Simulation summary

Compound & Space group & Functional & Result \\
\hline
Al2Ba5Se8 & Cmce, no. 64 & r²SCAN+rVV10 & dNN(Al–Se) 2.35 Å; dNN(Ba–Se) 3.11 Å \\
Na3Sr2PaSe6 & C2/m & r²SCAN+rVV10 & dNN(Pa–Se) 2.78 Å; dNN(Na–Se) 2.97 Å; dNN(Sr–Se) 3.06 Å \\
ZnRhHf2 & P4/mmm, no. 123 & DFT-r2SCAN & dNN(Hf–Rh) 2.83 Å; dNN(Hf–Zn) 2.83 Å \\
Sc2RbCs3Br9 & P-3m1, no. 164 & r²SCAN+rVV10 & dNN(Sc–Br) 2.62 Å; dNN(Rb–Br) 3.23 Å; dNN(Cs–Br) 3.80 Å \\
Cu2Ge(PO4)2(OH)2·4H2O & P21/c, no. 14 & r²SCAN+U & dNN(H–O) 0.97 Å; dNN(P–O) 1.53 Å; dNN(Ge–O) 1.85 Å; dNN(Cu–O) 1.95 Å \\
GaCo4Sc5 & P4/mmm, no. 123 & DFT-r2SCAN & dNN(Sc–Co) 2.68 Å; dNN(Sc–Ga) 2.89 Å \\
Y3Mg7Ir4 & C2/m & DFT-r2SCAN & dNN(Mg–Ir) 2.61 Å; dNN(Y–Ir) 2.90 Å \\
AlAu4Ag2Ca & R-3m, no. 166 & DFT-r2SCAN & dNN(Au–Al) 2.54 Å; dNN(Ag–Au) 2.76 Å; dNN(Ca–Au) 3.01 Å \\
Pt2FeZr & P4/mmm, no. 123 & DFT-r2SCAN & Pt–Pt nearest-neighbor distance 2.81 Å; dNN(Zr–Fe) 2.81 Å \\
C9H11N3S2 & P-1, no. 2 & r²SCAN+rVV10 & dNN(H–N) 1.03 Å; dNN(C–H) 1.08 Å; dNN(C–N) 1.29 Å; dNN(C–S) 1.66 Å \\
C18H10Cl2N2O & P-1, no. 2 & r²SCAN+rVV10 & dNN(C–H) 1.08 Å; dNN(C–N) 1.15 Å; dNN(C–O) 1.22 Å; C–C nearest-neighbor distance 1.38 Å; dNN(C–Cl) 1.72 Å \\
Ga2Pt4ScY & P-6m2, no. 187 & DFT-r2SCAN & dNN(Pt–Ga) 2.59 Å; dNN(Sc–Pt) 2.85 Å; dNN(Y–Pt) 2.93 Å \\
YAg4Al2 & I4/mmm & DFT-r2SCAN & Al–Al nearest-neighbor distance 2.68 Å; Ag–Ag nearest-neighbor distance 2.73 Å; dNN(Y–Ag) 2.95 Å \\
Ir9NbZr2 & P4/mmm, no. 123 & DFT-r2SCAN & Ir–Ir nearest-neighbor distance 2.74 Å; dNN(Nb–Ir) 2.74 Å; dNN(Zr–Ir) 2.78 Å \\
OsK4O5 & C2, no. 5 & DFT-r2SCAN & dNN(Os–O) 1.80 Å; dNN(K–O) 2.55 Å \\
Sc2Pd2In & P4/mbm & DFT-r2SCAN & dNN(Sc–Pd) 2.71 Å; dNN(Pd–In) 2.95 Å \\
SnHf4AsN2 & P-6m2, no. 187 & DFT-r2SCAN & dNN(Hf–N) 2.27 Å; dNN(Hf–As) 2.69 Å; dNN(Hf–Sn) 3.02 Å \\
In2F3 & P-1 & DFT-r2SCAN & dNN(In–F) 2.08 Å \\
RhZn5 & Cmmm & DFT-r2SCAN & dNN(Rh–Zn) 2.65 Å; Zn–Zn nearest-neighbor distance 2.65 Å \\
HfAg2S3 & C2/m, no. 12 & DFT-r2SCAN & dNN(Hf–S) 2.54 Å; dNN(Ag–S) 2.63 Å \\
AlCo4Fe2Si & R-3m, no. 166 & DFT-r2SCAN & dNN(Co–Si) 2.39 Å; dNN(Fe–Co) 2.41 Å; dNN(Co–Al) 2.45 Å \\
K3HgN5O11 & Pnma, no. 62 & DFT-r2SCAN & dNN(N–O) 1.24 Å; dNN(Hg–O) 2.48 Å; dNN(K–O) 2.71 Å \\
Al2InAgSc4 & R-3m, no. 166 & DFT-r2SCAN & dNN(Sc–Ag) 2.92 Å; dNN(Sc–Al) 2.92 Å; dNN(Sc–In) 3.00 Å \\
La5Au2N2 & Ima2 & r²SCAN+rVV10 & dNN(La–N) 2.33 Å; dNN(La–Au) 3.05 Å \\